First-principles data

crystal; symmetry; functional; result
Co2VZn; Fm-3m; DFT-r2SCAN; "nearest neighbours (Co–Zn) 2.47 Å; nearest neighbours (V–Co) 2.47 Å"
PdGeF6; P-31c; DFT-r2SCAN; "hole mass (in the ab plane) 47 m_e; hole mass (along c) 8.1 m_e"